Task: estimate the r²SCAN result for cubic AgAu2Pd in Fm-3m, no. 225.
Answer: average QTAIM charge of Pd 0.05 e, average QTAIM charge of Ag 0.29 e and average QTAIM charge of Au -0.17 e